{"compound": "rhombohedral LaAlO3", "system": "Sr substituting for La paired with Sr substituting for La", "method": "hybrid DFT (HSE06)", "remark": "the host may rearrange around Sr_La–Sr_La(+2)", "total spin moment for q = +2 [μ_B]": 2}